First-principles data

- MnPt (platinum manganese) [P4/mmm], Cr at infinite dilution: DFT (r2SCAN) (remark: it replaces Mn; with a chemical potential of -1.23 eV for the replaced atom) solution enthalpy referenced to the pure solute element -0.92 eV
- C49 titanium disilicide, Se at infinite dilution: DFT (r2SCAN) (remark: it replaces Si; with a chemical potential of -0.05 eV for the replaced atom) solution enthalpy referenced to the pure solute element 1.19 eV
- Nb2CS MAX phase, Cu at infinite dilution: DFT (r2SCAN) (remark: it replaces S; with a chemical potential of -2.07 eV for the replaced atom) solution enthalpy referenced to the pure solute element 0.32 eV
- bct indium metal, Sn at infinite dilution: DFT (r2SCAN) (remark: it replaces In) solution enthalpy referenced to the pure solute element 0.24 eV, solution energy E_sol at solute saturation 0.24 eV, volume change 2.8 Å³ per solute atom, binding energy Eb of the most strongly bound adjacent solute–vacancy pair 0.00 eV